DFT results

Fr2AsOClF4 (I4mm) / DFT-r2SCAN / volume: 24.1 Å³/atom
YAuO2 (R-3m) / DFT-HSE06 / volume: 16.5 Å³/atom